Simulation summary

the reaction Ti(CH3CH(CH2)CH3)(CH3)Cl2* → Ti(CH3)Cl2* + CH3CH(CH2)CH3* on Al-terminated Al3Ti(110) by rev-vdW-DF2 (remark: this method missed its lab check) => intrinsic activation energy of the surface step, from the adsorbed reactant 0.53 eV
amorphous multicomponent oxide with In, Ga and Zn cations in a mole ratio of 1:2:1, Zn atom (bonded to 4 O; 3.41 Å from the defect) at an O vacancy (charge +2; the missing O was bonded to 1 In and 2 Ga; nearest metals In at 1.8 Å, Ga at 2.1 Å, Ga at 2.9 Å, Zn at 3.2 Å and Ga at 3.3 Å) by DFT-r2SCAN (remark: not checked against measurements; a learned potential made the glass; without the cell's charged background, about 0.2 eV higher per unit of positive charge; with the core hole its sign may differ) => initial-state contribution to the Zn 1s binding energy shift from the average over Zn atoms in the defect-free film 0.55 eV, change in the atom's initial-state Zn 1s binding energy on introducing the defect 0.41 eV
diamond cubic silicon, Al at a substitutional site next to C in an interstitial position (Al_Si–C_i), Cs-symmetric defect, net charge -1 by DFT-r2SCAN => mean bond length d_C–Si from the defect C to its 3 nearest Si atoms (64-atom host supercell, 1×1×1 k-mesh) 1.780 Å, total spin moment m_spin 0 Bohr magnetons
α-cristobalite SiO2(101) with 2.4 OSiMe3 and 2.4 OH per nm², C atom (bonded to 3 H and C; one of 3 alike) of intact adsorbed AlEt3, coverage 0.61 per nm² by r2SCAN ΔSCF on r2SCAN+rVV10 geometries (remark: its lab check passed, but had no case like this; one of several forms of this termination) => C 1s core-level binding energy (CLBE, from the surface's pre-adsorption vacuum level, aligned to one measured peak) 288.92 eV
gaseous Ni(tmeda)Cl2, tmeda: tetramethylethylenediamine by PBE0-D3(BJ) => permanent dipole moment 7.77 D, ε_HOMO -6.90 eV, calculated HOMO-LUMO gap 5.13 eV, zero-point vibrational energy 604.5 kJ mol⁻¹, absolute entropy at 298 K and standard pressure 502 J/(mol K)
electron ionization of gaseous CF2CFCF2 with neutral loss of C2F3 to leave CF2⁺ and 2 free electrons, parent molecule: pentafluoroallyl radical by r2SCAN-D4//ωB97X-D3(BJ) (remark: not checked against measurements) => thermodynamic energy threshold E_thr at 0 K 14.55 eV
wurtzite ZnO in P63mc, As on O's site, charge -1 by DFT-r2SCAN => distance of the arsenic atom from its nominal lattice position 0.04 Å
gas-phase reaction BMeF2 → BF2 + Me by PBE0-D3(BJ) (remark: not checked against measurements) => enthalpy of bond dissociation at 298 K 448.7 kJ mol⁻¹, ΔS_rxn at 298 K and 1 bar 152 J/(mol K)
corundum (aluminum oxide), Au in an interstitial position (Au_i), μ_tot(q = +1) = 0 μB, μ_tot(q = 0) = 1 μB, q = +1 in a metastable atomic configuration by r2SCAN + one-dimensional multiphonon theory with HSE06 coupling (remark: one charge is never the lowest (negative U); from an extrapolated curve; other routes probably dominate; such values missed their lab check badly, and real capture can be far faster) => direct multiphonon-emission cross section for conduction-band electron capture at room temperature, q = +1 6.5e-15 cm²
Cl in place of one Ti atom 5.1 Å below the Si/Ti-terminated Ti5Si3(0001) surface, Cl relaxes off the site by RPBE on rescaled rev-vdW-DF2 geometries (remark: the same calculation in rev-vdW-DF2 missed its lab check on pure metals; not fully relaxed) => incorporation energy of Cl in place of Ti (Cl supplied by gaseous HCl minus ½ H2, displaced atom going to crystalline Ti) 2.56 eV
Be in P63/mmc, slip by 1/3[-12-10] on (10-11) by LDA on r2SCAN geometries (remark: not checked against measurements) => unstable stacking energy, atoms relaxed laterally as well as along the fault normal 1739 mJ/m²
wz-ZnO with a cation-site Be concentration of 41.7%, cell and ions relaxed to zero stress, single Zn28Be20O48 SQS cell by DFT-HSE06 (remark: not checked against measurements) => a lattice parameter 3.012 Å, unit-cell parameter c 4.869 Å
BaPtAs2 in Cmcm, r2SCAN structure, axes c < a < b by HSE06 + Boltzmann transport with a constant mean free path (remark: the same calculation in r2SCAN missed its lab check; so anisotropic that a polycrystal's value can lie far from the mean) => weak-field ordinary Hall coefficient at 295 K with the magnetic field along the a axis -5.89 ×10⁻¹⁰ m³/C, ordinary RH (B ∥ b, B → 0, 295 K) 1.97 ×10⁻¹⁰ m³/C, ordinary Hall coefficient R0 in the low-field limit (T = 295 K, H ∥ c, negative for electrons) 12.4 ×10⁻¹⁰ m³/C, direction-averaged ordinary low-field Hall coefficient RH at 295 K (negative for electrons) 2.83 ×10⁻¹⁰ m³/C
wz-GaN with a cation-site In concentration of 8.33%, (0001) film, -2% epitaxial strain, one Ga44In4N48 SQS supercell, single-domain state by r2SCAN+rVV10 (remark: not checked against measurements) => elastic stiffness constant C11 380 GPa, elastic stiffness constant C12 164 GPa, elastic stiffness constant C13 109 GPa, elastic stiffness constant C33 426 GPa, elastic stiffness constant C44 87 GPa
rutile germania in P4_2/mnm, N atom occupying an O lattice site (N_O), minimum-energy configuration at every charge state by DFT-HSE06 (remark: the supercell may bias an open shell's anisotropy; not checked against measurements) => change in defect formation energy at -1.5% volumetric strain under hydrostatic deformation, charge state 0 50 meV, change in defect formation energy at +1.5% volumetric strain under hydrostatic deformation, charge state 0 -48 meV, E_form(ε_biax = -2%) − E_form(ε_biax = 0), (001) plane, q = 0 83 meV, E_form(ε_biax = +2%) − E_form(ε_biax = 0), (001) plane, q = 0 -54 meV, formation energy change ΔE_form of the defect in charge state 0 (uniaxial stress ∥ [100], -1% strain) 9 meV, formation energy change ΔE_form of the defect in charge state 0 (uniaxial stress ∥ [100], +1% strain) -10 meV
one Y adatom on unsupported graphene with a double vacancy whose 4 dangling bonds are each capped by one H by RPBE on r2SCAN+rVV10 geometries (remark: not checked against measurements) => permeation barrier across the sheet, referenced to the landing site 1.62 eV, Eb for penetration through the sheet, from the most stable site 1.91 eV
a-Ga-Zn-O (cation ratio Ga:Zn = 1:5), Ga atom (bonded to 4 O; 3.82 Å from the defect) at an O vacancy holding two H (charge +2; as one H on metal and a hydroxyl; the missing O was bonded to 2 Ga and 1 Zn; nearest metals Ga at 1.4 Å, Zn at 1.9 Å, Ga at 2.3 Å, Zn at 3.6 Å and Zn at 3.6 Å) by LAK on r2SCAN geometries (remark: such values missed their lab check; a learned potential made the glass; includes a lasting rearrangement of the glass) => nuclear quadrupole coupling constant C_Q of ⁷¹Ga 15.8 MHz
clean W(110) surface, tetrakis(dimethylamido)hafnium adsorbed on a full inhibitor layer of butyl(dimethylamino)dimethylsilane (bound by SiMe2(nBu)(NMe2) → SiC8H20N* + ½ H2; 2.0 per nm²), 1.48 nm² slab cell, gas phase at 10 Pa by transition-state theory on rev-vdW-DF2//r2SCAN+rVV10 (remark: not checked against measurements; with estimated vibrations) => log10 θeq of the intact molecule at 250 °C, neglecting reactions -8.3
reaction Ru(tmm)(CO)3(g) + 11 O3(g) → Ru(s) + 7 CO2(g) + 3 H2(g) + 11 O2(g), tmm: trimethylenemethane by rev-vdW-DF2 (remark: this method missed its lab check, putting depositions too far uphill) => reaction energy (electronic) -37.51 eV, reaction Gibbs energy at 200 °C with all gaseous species at partial pressures of 1 bar -43.43 eV, reaction Gibbs energy at 300 °C with all gaseous species at partial pressures of 1 bar -44.61 eV, reaction Gibbs energy at 400 °C with all gaseous species at partial pressures of 1 bar -45.76 eV
Ni(CO)4* on Al/Ni-terminated NiAl(110) precovered with 5.3 CH3/nm², surface cell area 0.94 nm² by optB88-vdW//rev-vdW-DF2 (remark: the same calculation in rev-vdW-DF2 missed its lab check on clean surfaces; the layer rearranges into a lower form than its reference; it binds differently on the clean surface) => change in adsorption energy relative to the clean surface (positive = weaker binding) -0.04 eV
CuAu-I ordered InGaAs2 in P-4m2, Ru on Ga's site, an ordered alloy, in its lowest form at each charge by DFT-HSE06 (remark: not checked against measurements) => formation energy change ΔE_form at the VBM for defect charge +1 and a -1.5% hydrostatic change in cell volume -22 meV, formation energy change ΔE_form at the VBM for defect charge +1 and a +1.5% hydrostatic change in cell volume 22 meV, formation enthalpy change of the defect in charge state +1 with -2% equibiaxial strain in the (001) plane, Fermi energy at the valence-band edge 29 meV, formation enthalpy change of the defect in charge state +1 with +2% equibiaxial strain in the (001) plane, Fermi energy at the valence-band edge 10 meV, E_form(ε = -1%) − E_form(ε = 0), uniaxial σ ∥ [100] in tetragonal indexing, q = +1, EF = EV, lowest-energy orientation 45 meV, E_form(ε = +1%) − E_form(ε = 0), uniaxial σ ∥ [100] in tetragonal indexing, q = +1, EF = EV, lowest-energy orientation 28 meV
0.25 ML O(fcc)/Ir(111)-(2×2), Si atom (in C3H9Si; bonded to 3 C, and to O of the surface) of reacted SiMe3Cl (split into C3H9Si (on O) and Cl (on Ir)), surface coverage 0.98 nm⁻² by r2SCAN ΔSCF on r2SCAN+rVV10 geometries (remark: not checked against measurements; other products may be lower) => work-function-corrected Si 2p3/2 BE shift (adsorbate-free surface Φ added) relative to Si bonded to 3 C and Cl in gas-phase TMSCl -1.07 eV, initial-state part of the Si 2p3/2 shift (relative to Si bonded to 3 C and Cl in gaseous SiMe3Cl, after adding the adsorbate-free surface's work function) 0.65 eV, final-state (screening) part of the Si 2p3/2 shift (relative to Si bonded to 3 C and Cl in gaseous SiMe3Cl, after adding the adsorbate-free surface's work function) -1.72 eV
monoclinic Ca-Pd-Ga compound Ca2Pd2Ga in C2/c, structure optimized with r2SCAN, axes chosen so that a > c > b by r2SCAN + SOC + Boltzmann transport with a constant relaxation time (remark: the same calculation in r2SCAN missed its lab check on Hall coefficients for a constant mean free path; the mean Hall coefficient's sign depends on the scattering that is assumed; so anisotropic that a polycrystal's value can lie far from the mean) => direction-averaged ordinary low-field Hall coefficient RH at 295 K (negative for electrons) -3.33 ×10⁻¹⁰ m³/C
clean Co(0001) surface, MoCl5 adsorbed, 0.84 nm² slab cell, gas phase at 10 Pa by transition-state theory on optB88-vdW//r2SCAN+rVV10 (remark: not checked against measurements; the adsorbed molecule has a nearly broken bond) => log10 θeq of the intact molecule at 250 °C, neglecting reactions 0.0